Calculated properties

formula, symmetry, case, method, remark, result
gaseous ZrF2(OH), -, name: difluoro(hydroxo)zirconium, ωB97M-V without VV10//ωB97X-D3(BJ), not checked against measurements, mean static electronic polarizability 7.57 Å³
HBr on fluorinated bixbyite In2O3(111) (3.4 bridging F/nm²), -, "coverage 0.56 per nm², reacted: split into Br (on In) and H (on O), 1 Br-H bond opened", ωB97M-V//r2SCAN+rVV10, not checked against measurements; other products may be lower, reactive adsorption energy from the gas (negative if exothermic) -2.01 eV
non-crystalline Ga-Zn oxide of metal composition Ga:Zn = 1:1, -, "Zn atom (bonded to 3 O at 1.88 to 1.99 Å), pristine, quenched model 2", r2SCAN with semicore states, such values missed their lab check; a learned potential made the glass, quadrupole coupling C_Q of ⁶⁷Zn 46.5 MHz
amorphous In-Ga oxide (In:Ga = 3:1), -, "In atom (bonded to 6 O; to 7 O without the defect; 2.49 Å from the defect) at interstitial H (charge +1; as a hydroxyl; nearest metals Ga at 2.4 Å, In at 2.5 Å, Ga at 2.5 Å, In at 2.5 Å and In at 2.6 Å)", r2SCAN meta-GGA, "not checked against measurements; a learned potential made the glass; the structure isn't a minimum in HSE06; without the cell's charged background, about 0.2 eV higher per unit of positive charge; with the core hole its sign may differ", initial-state In 1s binding-energy shift (relative to its element's mean in the defect-free film) 0.05 eV; initial-state In 1s binding-energy shift (relative to the same atom without the defect) 0.29 eV
the reaction TaHCp2* → TaH(Cp)* + (Cp)* on Si-terminated TaSi2(10-12), -, -, optB88-vdW//rev-vdW-DF2, this method puts whole depositions too far uphill, reaction energy (each species adsorbed separately) -0.87 eV
Au, #225, "migration of the H interstitial, at the highest-energy saddle point for 3D diffusion, H coordinated by 4 Au", r2SCAN meta-GGA, -, shortest H-Au distance 1.83 Å; distance of H from the nearest ideal Au site 1.74 Å; length of H's hop 0.93 Å
a-Si3N4 with 4.3 NH2/nm² and 4.3 NH/nm², -, "full inhibitor layer of butylamine (bound by BuNH2 → C4H11N*), 1.16 nm² surface unit cell, packing density 1.7 molecules/nm²", ωB97M-V//r2SCAN+rVV10, r2SCAN+rVV10 missed its lab check on layers' densities and losses; another form might fill its gaps; one patch of a glass that a learned potential made; sensitive to the site; the slab has a lower form, mean reaction energy per molecule -0.81 eV; reaction energy of putting back the most weakly held molecule -0.68 eV
aqueous [ZnF4]²⁻, -, "tetrahedral, singlet", B3LYP-D4/C-PCM with no outer waters, -, highest harmonic wavenumber 439 cm-1
the gas-phase reaction TaBr4 → TaBr3 + Br, -, -, CCSD(T)//PBE0-D3(BJ), a ground state's spin is unsure, bond dissociation enthalpy at 298 K 367.8 kJ/mol
the gas-phase dissociative ionization e⁻ + SiH(NEt2) → SiH + NEt2⁺ (rearranged) + 2 e⁻, -, -, PBE0-D3(BJ)//ωB97X-D3(BJ), not checked against measurements, thermochemical threshold energy at 0 K 9.06 eV
amorphous-phase InGaZnO4, -, "O atom (neighbours Ga at 1.81 Å (which has 4 O), Zn at 1.97 Å (5 O), In at 2.10 Å (5 O); 3.6 Å from the defect) at interstitial H (charge -1; as H on metal; nearest metals Ga at 1.6 Å, Zn at 1.7 Å, In at 2.9 Å, Zn at 3.0 Å and Zn at 3.5 Å)", r2SCAN meta-GGA, "not checked against measurements; a learned potential made the glass; usually not the lowest form at this charge; includes a lasting rearrangement of the glass; without the cell's charged background, about 0.2 eV higher per unit of positive charge; with the core hole its sign may differ", initial-state O 1s binding-energy shift (relative to its element's mean in the defect-free film) -0.25 eV; initial-state O 1s binding-energy shift (relative to the same atom without the defect) -0.41 eV
gas-phase dissociative electron attachment e⁻ + AlCl(SMe) → AlCl + SMe⁻, -, -, ωB97M-V//ωB97X-D3(BJ), not checked against measurements, thermochemical threshold energy at 0 K -0.20 eV
cleavage of the In–O bond by aqueous F⁻ in the In(OH)2(H2O)-OIn(OH)2(H2O) cluster model of In2O3, -, "3 additional explicit waters, etchant concentration 1 mol/L, via initial coordination of the entering group to the metal", LC-ωPBE-D3(BJ)/SMD//B3LYP-D4, "this method missed its lab check; the metal has fewer neighbors than in many solids, so may react far more easily than its film; the metal may hold too few waters; ωB97M-V's barriers on metals are below measured ones; forms with a further bridge, which can be much lower, were left out", "Gibbs energy barrier at 25 °C (largest rise from the reactants or any minimum reached first) 29.7 kJ/mol; log10 of the Eyring rate per bond in s⁻¹ (25 °C, 1 mol/L of etchant) 7.6"
the reaction Si2H6* + F* → SiH3SiH2* + HF* on Ru/Si-terminated CsCl-type RuSi(110), -, -, RPBE//rev-vdW-DF2, an adsorbate has partly split, activation barrier from the separately adsorbed reactants 1.48 eV
clean monoclinic HfO2(-111) surface, -, "ligand transfer O* + BBr3 → O-BBr2* + Br*, which hands Br to a top Hf atom (originally bonded to 6 O), lateral cell area of 1.31 nm²", HSE06-D3(BJ)//r2SCAN+rVV10, not checked against measurements, adsorption energy before reaction (negative if bound) -3.47 eV; reaction energy (from the separated reactants to the product) -3.41 eV
ZB GaAs, -, "N_As-V_Ga associate, charge -1, spin 1, about Cs symmetry, nucleus: As with 4 Ga at 2.45 to 2.48 Å, 4.08 Å from the atom with the most spin, mean of 2 alike", DD-PBE0 on HSE06 geometries, the isotropic part lacks core polarization, isotropic ⁷⁵As hyperfine coupling a 7.82 MHz; axial ⁷⁵As hyperfine coupling b (A∥ = a + 2b) 8.84 MHz